AuCuSn2(010) slab in No. 44, 5.3 Å film | GGA-PBE | E_surf 0.87 J m-2
NiCu4 in C2/m, (100) surface, 7.1 Å film | MACE-MPA-0 (machine-learned potential) | E_surf 1.63 J m-2